Computed values

Formula & Symmetry & Case & Method & Remark & Result \\
\hline
rhombohedral lead zirconate titanate 50/50 & R3m, rhombohedral & substitutional aluminum impurity at the titanium site (AlTi) & HSE & a lower state may be missing; a further charge may be stable; not checked against measurements & highest stable charge state 1 e; q$_{min}$ (lowest stable charge state) -1 e \\
α-stannous oxide & - & substitutional molybdenum impurity at the tin site (MoSn) & HSE & a charge may not be stable; this method missed its lab check & highest stable charge state 1 e; q$_{min}$ (lowest stable charge state) 0.00 e \\
hawleyite (cadmium(II) sulfide) & - & substitutional hydrogen impurity at the sulfur site (HS) & DD-RSH-CAM & this method missed its lab check & highest stable charge state 1 e \\
A-lanthanum(III) oxide & - & substitutional cadmium impurity at the lanthanum site (CdLa) & HSE & a charge may not be stable; a further charge may be stable; not checked against measurements & highest stable charge state 1 e \\
zinc(II) oxide & - & substitutional titanium impurity at the zinc site (TiZn) & DD-RSH-CAM & a further charge may be stable; this method missed its lab check & highest stable charge state 2 e; q$_{min}$ (lowest stable charge state) 0.00 e \\
α-trisilicon tetranitride & P31c, trigonal & substitutional cerium impurity at the silicon site (CeSi), substitutional on Wyckoff letter c (multiplicity 6), nitrogen coordination number 4, mean neighbour distance 1.74 Å & r²SCAN with HSE06 band edges & a further charge may be stable; not checked against measurements & highest stable charge state 1 e; q$_{min}$ (lowest stable charge state) -2 e \\
Zn2SnO4 & P4122 & Br on O's site, on the 8d site with 3 Zn + 1 Sn neighbours at a mean 2.04 Å & r²SCAN with HSE06 band edges & a further charge may be stable; this method missed its lab check & highest stable charge state 1 e; q$_{min}$ (lowest stable charge state) 0.00 e \\
Si2CN4 & Aea2 & B on Si's site & DD-RSH-CAM & a lower state may be missing; a further charge may be stable; this method missed its lab check & highest stable charge state 1 e; q$_{min}$ (lowest stable charge state) -1 e \\